Computed values

DFT-HSE06 run on SnO2 in P42/mnm, Ta migration by the vacancy mechanism, rutile, on Sn's site, paired with a vacancy of Sn, charge -3 finished: barrier to migration in the [0 0 1] direction = 3.75 eV, highest transition state energy for dopant hopping = 3.35 eV
r²SCAN+U run on NiMn4O8 in C2/m, (20-1) surface, ending in half a plane of Ni over 2 O finished: vertical relaxation of surface nickel (negative towards the centre of the slab) = -0.26 Å
r²SCAN+U run on AgMgNiF6 in C2/c, no. 15, (010) surface, Mg-terminated, with 2 F and NiF2 beneath, from the bulk band edges finished: conduction band minimum below the vacuum level = 6.33 eV
DFT-r2SCAN run on HfZrO in P21/c, (131) surface, ending in HfZrO over HfZrO finished: electron work function = 3.12 eV
DFT-r2SCAN run on monoclinic zirconium oxide in P2_1/c, no. 14, chlorine on the oxygen site next to lanthanum on the zirconium site (remark: the host may rearrange around Cl_O(+3); the host may rearrange around La_Zr(+1)) finished: association energy (Cl_O^{•••} + La_Zr^{•} → (Cl_O-La_Zr)^{••••}, energy released on pairing) = 0.65 eV
DFT-r2SCAN run on CaLa2C in P-3m1, no. 164, (10-11) surface, terminated by a half-occupied layer of Ca, with La beneath finished: tensile surface stress τ averaged over in-plane directions = 0.6 N/m
DFT-r2SCAN run on NiRuGa2 in P4/mmm, no. 123, (001) surface, terminated by a half-occupied layer of Ga, with NiRu beneath finished: electron work function = 4.41 eV
DFT-HSE06 run on KCuS in Pnma, no. 62, phosphorus on the sulfur site finished: (-1/0) charge transition level above the VBM = 1.64 eV, (-1/0) charge transition level below the CBM = 1.30 eV
DFT-r2SCAN run on Co3Al3Si4 in Im-3m, no. 229, neutral silicon vacancy, Si-rich finished: unrelaxed E_form = 2.47 eV, ΔM_net = 0.0 μ_B
DFT-r2SCAN run on GaxCu1−xN (x = 0.75) in P6_3mc, no. 186, random mixed crystal finished: V/N = 11.3 Å³ per atom
DFT-r2SCAN run on Sc3CuS in Cmcm, no. 63, (130) surface, ScCu-terminated, with 2 Sc beneath finished: tensile surface stress τ averaged over in-plane directions = 1.2 N/m
DFT-r2SCAN run on Ti2Cu in I4/mmm, no. 139 finished: NN Ti–Cu separation = 2.69 Å
DFT-r2SCAN run on zinc-blende boron monoarsenide in F-43m, no. 216, diffusion of interstitial silver, q = +1 finished: 3D migration barrier = 1.15 eV
DFT-HSE06 run on Ga3O3(PO4) in R3m, interstitial O (remark: further charges may be stable) finished: (+1/+2) charge transition level above the VBM = 0.68 eV, (+1/+2) charge transition level below the CBM = 4.75 eV, (0/+1) charge transition level above the VBM = 1.82 eV, (0/+1) charge transition level below the CBM = 3.61 eV, (-2/0) charge transition level above the VBM = 3.08 eV, (-2/0) charge transition level below the CBM = 2.36 eV
DFT-HSE06 run on wurtzite GaN in P63mc, C on N's site next to interstitial Ga finished: metastable (+1/+2) charge transition level above the VBM = 2.48 eV, metastable (+1/+2) charge transition level below the CBM = 0.72 eV, metastable (0/+1) charge transition level above the VBM = 2.43 eV, metastable (0/+1) charge transition level below the CBM = 0.76 eV
DFT-HSE06 run on Cu2O in Pn-3m, Mg on Cu's site next to Na on Cu's site (remark: the host may rearrange around Mg_Cu–Na_Cu(-1)) finished: (-1/+1) charge transition level above the VBM = 1.63 eV, (-1/+1) charge transition level below the CBM = 0.40 eV
DFT-r2SCAN run on Ba2SrBN3 in P4/mmm, no. 123, (110) surface, Ba2SrBN3-terminated, with Ba2SrBN3 beneath finished: vertical relaxation of surface barium (negative towards the centre of the slab) = 0.11 Å, vertical relaxation of surface strontium (negative towards the centre of the slab) = -0.33 Å, vertical relaxation of surface boron (negative towards the centre of the slab) = -0.02 Å
DFT-r2SCAN run on HfSiO4 in I41/amd, vacancy of Hf next to interstitial H (remark: the host may rearrange around v_Hf–H_i(+1)) finished: association energy (V_Hf^{×} + H_i^{•} → (V_Hf-H_i)^{•}, energy released on pairing) = 1.92 eV
DFT-r2SCAN run on Cr6C2N in P-31m, no. 162, (0001) surface, N-terminated, with 2 Cr beneath and, on the other side, terminated by 2 Cr, with Cr beneath finished: surface energy γ̄ (mean of top and bottom surfaces) = 2.42 J m⁻², mean surface stress (f_xx + f_yy)/2 (tension positive) = -1.6 N/m
r²SCAN with HSE06 band edges run on layered perovskite lanthanum dititanate in P2_1, no. 4, titanium self-interstitial (remark: further charges may be stable) finished: emission FWHM at 300 K for hole capture in charge state +3 = 0.59 eV
DFT-r2SCAN run on ScTi4N5 in Immm, no. 71, (010) surface, ScTi4N5-terminated, with ScTi4N5 beneath finished: surface formation energy = 1.45 J m⁻²
DFT-r2SCAN run on Bi3PtO7 in C2221, (110) surface, ending in 2 Bi over 2 O finished: surface formation energy = 0.71 J m⁻²
r²SCAN+rVV10 with HSE06 band edges run on ordered Hg0.5Zn0.5Se in Pna2_1, no. 33, selenium-on-mercury antisite finished: emission FWHM at 300 K for electron capture in charge state +1 = 0.36 eV
DFT-r2SCAN run on CaIr2O6 in Pnma, no. 62, (010) surface, terminated by a half-occupied layer of CaO2, with O beneath finished: electron work function = 4.73 eV
r²SCAN with HSE06 band edges run on Sr2(CN2)Cl2 in C2/m, no. 12, cobalt on the strontium site, in the growth that favours it most (remark: further charges may be stable) finished: formation energy E_f of the defect with charge -3 for a Fermi level at the top of the valence band = 17.58 eV
r²SCAN+rVV10 run on Cu2CdGeTe4 in I-42m, no. 121, self-trapped electron polaron (remark: no self-trapped carrier was found) finished: polaron binding energy = 0.00 eV
DFT-r2SCAN run on L11 PtCu, (10-11) surface, Pt-terminated, with Cu beneath finished: electron work function = 5.21 eV
r²SCAN+rVV10 run on Li2TcI6 in R-3, no. 148 finished: V/N = 32.2 Å³ per atom
DFT-HSE06 run on KLi2AsSe4 in I-42m, no. 121, molybdenum on the arsenic site (remark: further charges may be stable) finished: (0/+1) charge transition level above the VBM = 0.99 eV, (0/+1) charge transition level below the CBM = 0.81 eV
r²SCAN+U run on FeVO4·H2O in P-1, no. 2, (001) surface, O-terminated, with O and FeH2 beneath finished: surface formation energy = 0.28 J m⁻²
r²SCAN with HSE06 band edges run on Fr3Lu(PO4)2 in P-3m1, no. 164, magnesium on the lutetium site (remark: further charges may be stable) finished: unpaired electron count at charge 0 = 1, unpaired electron count at charge -1 = 0.00
DFT-r2SCAN run on Sr2La2MgRuO8 in P-1, no. 2, (001) surface, terminated by a half-occupied layer of O, with 2 Sr beneath finished: surface formation energy = 1.31 J m⁻²